| formula | symmetry | theory | result |
|---|---|---|---|
| Ti2SnN | R-3m, #166 | DFT-PBEsol | elastic stiffness c13 89.54 GPa; elastic stiffness c33 257.7 GPa; elastic stiffness c44 42.86 GPa; isotropic Poisson ratio (VRH) 0.314; vL (polycrystal) 5.859 km/s; transverse wave speed cT in a polycrystalline solid 3.049 km/s |
| Cd5OSe4 | I-4m2 | DFT (LDA) | elastic stiffness c13 62.21 GPa; elastic stiffness c33 68.46 GPa; elastic stiffness c44 17.05 GPa; isotropic Poisson ratio (VRH) 0.402; vL (polycrystal) 3.805 km/s; transverse wave speed cT in a polycrystalline solid 1.541 km/s |
| TaPt | P4/nmm | DFT-PBEsol | elastic stiffness c13 192.3 GPa; elastic stiffness c33 373.6 GPa; elastic stiffness c44 134.8 GPa; isotropic Poisson ratio (VRH) 0.344 |
| ordered Cd0.8Mg0.2Te | R3m, #160 | DFT-PBEsol | elastic stiffness c13 27.35 GPa; elastic stiffness c33 64.75 GPa; elastic stiffness c44 11.73 GPa; isotropic Poisson ratio (VRH) 0.348; vL (polycrystal) 3.277 km/s; transverse wave speed cT in a polycrystalline solid 1.582 km/s |
| MgCdGe2P4 | I-4, #82 | DFT-PBEsol | elastic stiffness c13 57.49 GPa; elastic stiffness c33 89.82 GPa; elastic stiffness c44 45.95 GPa; isotropic Poisson ratio (VRH) 0.296; vL (polycrystal) 5.499 km/s; transverse wave speed cT in a polycrystalline solid 2.958 km/s |
| InBiS2 | R3m, #160 | DFT-PBEsol | elastic stiffness c13 23.16 GPa; elastic stiffness c33 51.19 GPa; elastic stiffness c44 13.27 GPa; isotropic Poisson ratio (VRH) 0.311; vL (polycrystal) 2.979 km/s; transverse wave speed cT in a polycrystalline solid 1.561 km/s |
| B5N4P | I-4, #82 | DFT-PBEsol | elastic stiffness c13 154.2 GPa; elastic stiffness c33 624.7 GPa; elastic stiffness c44 341.3 GPa; isotropic Poisson ratio (VRH) 0.140; HV (empirical estimate) 44.24 GPa; vL (polycrystal) 14.40 km/s |
| VFeF6 | R-3, #148 | DFT-PBEsol | elastic stiffness c13 10.36 GPa; elastic stiffness c33 75.78 GPa; elastic stiffness c44 29.64 GPa; largest local spin magnetic moment μ_spin 3.764 Bohr magnetons; isotropic Poisson ratio (VRH) -0.083; vL (polycrystal) 3.873 km/s |
| TiGe2O6 | P-31m, #162 | WC | elastic stiffness c13 154.6 GPa; elastic stiffness c33 321.5 GPa; elastic stiffness c44 171.8 GPa; isotropic Poisson ratio (VRH) 0.256; vL (polycrystal) 8.755 km/s; transverse wave speed cT in a polycrystalline solid 5.016 km/s |
| LaPdMnGe2 | I-4m2, #119 | DFT-PBEsol | elastic stiffness c13 84.14 GPa; elastic stiffness c33 156.7 GPa; elastic stiffness c44 59.34 GPa; largest local spin magnetic moment μ_spin 3.363 Bohr magnetons; isotropic Poisson ratio (VRH) 0.294; vL (polycrystal) 4.702 km/s |
| EuAg2GaGe | I4mm | DFT-PBEsol | elastic stiffness c13 68.91 GPa; elastic stiffness c33 124.2 GPa; elastic stiffness c44 38.56 GPa; largest local spin magnetic moment μ_spin 6.738 Bohr magnetons; isotropic Poisson ratio (VRH) 0.315; vL (polycrystal) 3.799 km/s |
| Ba4MgSe5 | R-3m, #166 | DFT-PBEsol | elastic stiffness c13 32.99 GPa; elastic stiffness c33 66.62 GPa; elastic stiffness c44 31.12 GPa; isotropic Poisson ratio (VRH) 0.299; vL (polycrystal) 3.722 km/s; transverse wave speed cT in a polycrystalline solid 1.993 km/s |